Calculated properties

Rh<sub>3</sub>Ta<sub>4</sub> [P6/mmm] / r²SCAN / average Bader volume of Ta 15.7 Å3 / average Bader volume of Rh 16.8 Å3
LiMn<sub>2</sub>O<sub>10</sub>P<sub>2</sub> [P1] / r2SCAN+U / average Bader volume of Li 3.1 Å3 / average Bader volume of Mn 6.5 Å3 / average Bader volume of P 2.7 Å3 / average Bader volume of O 13.7 Å3
Fe<sub>4</sub>TaZr<sub>5</sub> [P4/mmm] / r²SCAN / average Bader volume of Zr 14.8 Å3 / average Bader volume of Ta 24.3 Å3 / average Bader volume of Fe 18.1 Å3
PbSrRb<sub>2</sub>F<sub>6</sub> [Fm-3m] / r²SCAN / average Bader volume of Rb 30.5 Å3 / average Bader volume of Sr 16.4 Å3 / average Bader volume of Pb 21.0 Å3 / average Bader volume of F 19.5 Å3
CoNbAs [Pnma] / r²SCAN / average Bader volume of Nb 13.9 Å3 / average Bader volume of Co 11.5 Å3 / average Bader volume of As 16.4 Å3
Sn<sub>4</sub>La<sub>5</sub> [Pnma] / r²SCAN / average Bader volume of La 26.5 Å3 / average Bader volume of Sn 42.8 Å3
Co2VTe6 [C2/m] / r2SCAN+rVV10 / average Bader volume of Co 11.9 Å3 / average Bader volume of V 11.2 Å3 / average Bader volume of Te 30.7 Å3
PtPd<sub>6</sub>Mn<sub>2</sub> [C2/m] / r²SCAN / average Bader volume of Mn 10.7 Å3 / average Bader volume of Pd 15.8 Å3 / average Bader volume of Pt 18.1 Å3
Ce2AgS4 [Fdd2, no. 43] / r²SCAN / average Bader volume of Ag 19.4 Å3 / average Bader volume of Ce 19.1 Å3 / average Bader volume of S 26.6 Å3
GaPtCa<sub>2</sub>O<sub>6</sub> [P2<sub>1</sub>/c] / r²SCAN / average Bader volume of Ca 11.0 Å3 / average Bader volume of Pt 11.7 Å3 / average Bader volume of Ga 6.8 Å3 / average Bader volume of O 11.9 Å3
Ga<sub>2</sub>Cr<sub>3</sub>NbC<sub>2</sub> [P3m1] / r²SCAN / average Bader volume of Nb 13.6 Å3 / average Bader volume of Cr 9.9 Å3 / average Bader volume of Ga 18.4 Å3 / average Bader volume of C 10.4 Å3
V<sub>5</sub>Si<sub>3</sub>N [P6<sub>3</sub>/mcm] / r²SCAN / average Bader volume of V 9.5 Å3 / average Bader volume of Si 16.5 Å3 / average Bader volume of N 9.0 Å3